DFT results

When Hf2N2S (Immm) (-1.2% uniaxial strain along [010]) is calculated with DFT (PBEsol), the unit cell dimension a is 3.502 angstrom, the lattice parameter b is 4.074 angstrom, the c-axis lattice parameter is 11.42 angstrom, the crystal density is 8.500 g/cc, the average distance from each atom to its closest neighbor is 2.219 angstrom and the minimum distance from Hf to its nearest neighbors is 2.113 angstrom.

When TaPd5 (Cmmm) (+0.8% biaxial strain in the (010) plane) is calculated with PBEsol+DMFT, the largest screened d-shell local moment in the paramagnetic phase is 0.008 μB, the maximum instantaneous local moment of a d shell is 0.744 μB and the m*/m_band is 1.024.

We ran MACE-MPA-0 (machine-learned potential) on Nb4InZnC2 (P-6m2) and found that its volume per atom is 15.6 Å3/atom.

We ran PET-MAD-S 1.6 (machine-learned potential) on Zr2CoSi2 (C2/m) (+1.6% uniaxial strain along [010]) and found that its volume per atom is 16.0 Å3/atom.

When TaV3Pt4 (I4/mmm) is calculated with PET-OMAD-S (machine-learned potential), the ΔHf is -0.60 eV per atom.

We ran r²SCAN+D3(BJ)-ATM on thortveitite-type Sc2Ge2O7 (C2/m) (-1.5% biaxial strain in the (100) plane) and found that its ⟨ε∞⟩ is 3.587 and its polarization-averaged long-wavelength refractive index is 1.894. In the lab, unstrained Sc2Ge2O7 (C2/m) shows a refractive index of 1.847.

We ran EAM (force field) on Fe2Pd4CuPt (Cmmm) (at 16 GPa) and found that its volume per atom is 12.6 Å3/atom.

We ran HSE12s on NiPSe3 (C2/m) (remark: not the ground state) and found that its calculated band gap Eg is 2.03 eV. When it is measured, the optical gap is 1.2 eV.

When Si3GeN4 (Pm) is calculated with PET-OMat-S (machine-learned potential), the Voigt–Reuss–Hill shear modulus is 84.24 GPa, the E_Hill is 204.0 GPa, the Γ-point frequency of the computational cell's topmost phonon branch is 946.2 cm^-1, the energy of mixing ΔE_mix (reference states: SiN and GeN, both in space group Pnnm) is 7.816 meV/atom, the ν_VRH is 0.211 and the polycrystalline longitudinal elastic wave velocity vl is 8.306 km s⁻¹.

We ran r2SCAN meta-GGA on SrWF6 (P312) and found that its volume per atom is 16.9 Å3/atom.

When VPd2Cd (Cmmm) is calculated with SevenNet-0 (machine-learned potential), the Γ-point frequency of the computational cell's topmost phonon branch is 244.5 cm^-1.

When Zn4S3Se (P-4m2) (at 16 GPa) is calculated with DFT-LDA, the volume per atom is 16.9 Å3/atom.

When Co2FeAl (P4/mmm) is calculated with BLYP, the volume per atom is 12.0 Å3/atom.

When BaSrZnAl (R3m) is calculated with PET-OMat-S (machine-learned potential), the bulk elastic modulus is 21 GPa.

When Pt3AuAl8 (Pm-3m) is calculated with DFT-LDA, the volume per atom is 17.0 Å3/atom.

When LaCuOTe (lanthanum copper oxytelluride) (P4/nmm) is calculated with r2SCAN meta-GGA, the calculated smallest valence-to-conduction band gap at the same k-point is 1.486 eV. Experimentally, it has a band gap of 2.3 eV (ZrCuSiAs type, direct).

When Ti2Ge5C7 (R3m) is calculated with r2SCAN meta-GGA, the ΔHf is 0.17 eV per atom.

When CsK3H4 (I4/mmm) (+2.4% biaxial strain in the (001) plane, other dimensions held) is calculated with HISS, the calculated band gap Eg is 4.00 eV.

We ran r2SCAN meta-GGA on ScBiS3 (P21/m) and found that its effective mass of electrons is 0.70 mₑ.

We ran HSE06 hybrid DFT on Ag3VTe4 (P-43m) (+1% biaxial strain in the (110) plane) and found that its crystal density is 5.304 g/cc, its average distance from each atom to its closest neighbor is 2.638 angstrom, its minimum distance from Ag to its nearest neighbors is 2.746 angstrom, its maximum distance from Ag to its first-shell neighbors is 2.755 angstrom and its relative change in the (110) interplanar spacing is -0.890 %.

When SrTaP2O8 (C2/m) is calculated with r2SCAN meta-GGA, the ΔHf is -2.76 eV per atom.

We ran DFT (PBEsol) on BeCdZn2Te4 (R3m) (remark: doubtful) and found that its ⟨ε∞⟩ is 8.663 and its polarization-averaged long-wavelength refractive index is 2.943.

When W2IrPt (Cmmm) is calculated with PET-OMAD-S (machine-learned potential), the volume per atom is 14.9 Å3/atom.

We ran DFT-LDA on V3Pd6Zn2Cd (Cmmm) and found that its D(E) averaged from about 0.4 eV below to about 0.4 eV above EF is 0.714 states/eV per atom.